Computed values

Q: What does DD-r2SCAN give for a Se_O center in α-quartz silicon(IV) oxide (P3_221) (total spin moment of 2 μB in the +2 charge state and 1 μB in the +1 charge state, with a metastable structure in the +2 charge state) (remark: the carrier changes its orbital on the way; one vibration describes it poorly; such barriers missed their lab check, and real ones can be far lower)?
A: The classical barrier to hole trapping by the defect in charge state +1, from configuration-coordinate curves is 0.00 eV and the Marcus barrier for hole capture in charge state +1 is 0.02 eV.

Q: What does DFT-HSE06 give for a Hg_Hf center in monoclinic hafnium dioxide (N↑ − N↓ equivalent to 0 μB at q = 0 and 1 μB at q = -1) (remark: a lower electronic state was found; the carrier changes its orbital on the way; one vibration describes it poorly; the host also self-traps holes; such barriers missed their lab check, and real ones can be far lower)?
A: The classical barrier to hole trapping by the defect in charge state -1, from configuration-coordinate curves is 0.00 eV.

Task: estimate the HISS result for a V_Si center in 4H-carborundum (k configuration on the Si sublattice, M(q = -2) = 2 μ_B, M(q = -3) = 1 μ_B) (remark: from an extrapolated curve; such barriers missed their lab check, and real ones can be far lower).
Answer: classical activation energy for electron capture at charge -2, from the CC diagram 0.02 eV

Task: estimate the HISS result for a N_Ga center in gallium mononitride (total spin moment of 0 μB in the +2 charge state and 1 μB in the +1 charge state, with a metastable structure in the +1 charge state) (remark: a lower electronic state was found; such barriers missed their lab check, and real ones can be far lower).
Answer: classical activation energy for electron capture at charge +2, from the CC diagram 1.16 eV, E_b (Marcus), electron capture, q = +2 0.73 eV, classical barrier to hole trapping by the defect in charge state +1, from configuration-coordinate curves 0.03 eV and Marcus barrier for hole capture in charge state +1 0.02 eV

Q: What does DFT-r2SCAN give for Ti on Si's site in diamond cubic Si (Fd-3m) (net spin 0 μB at charge 0 and 1 μB at charge -1) (remark: one charge would lose its carrier to a band; such barriers missed their lab check, and real ones can be far lower)?
A: The classical activation energy for electron capture at charge 0, from the CC diagram is 0.03 eV and the E_b (Marcus), electron capture, q = 0 is 0.03 eV.

Task: estimate the DFT-r2SCAN result for interstitial Ir in beta-Si3N4 (P63/m) (net spin 1 μB at charge 0 and 0 μB at charge -1) (remark: the carrier changes its orbital on the way; such barriers missed their lab check, and real ones can be far lower).
Answer: classical activation energy for electron capture at charge 0, from the CC diagram 0.50 eV, E_b (Marcus), electron capture, q = 0 0.19 eV and Marcus barrier for hole capture in charge state -1 0.23 eV

Q: What does DFT-HSE06 give for Ag on Ga's site in InGaZnO4 (P2/m) (with its cations ordered, net spin 1 μB at charge -1 and 0 μB at charge -2) (remark: from an extrapolated curve; such barriers missed their lab check, and real ones can be far lower)?
A: The classical barrier to hole trapping by the defect in charge state -2, from configuration-coordinate curves is 0.57 eV.